Compound  Space group  Case  Functional  Remark  Result
C3FN  P21/m  at 3 GPa  DD-r2SCANH  -  calculated smallest valence-to-conduction band gap at the same k-point 7.494 eV
Pt2NiCuAl6  Amm2  -  EAM (force field)  without LO-TO splitting  highest Γ-point phonon frequency 289 cm-1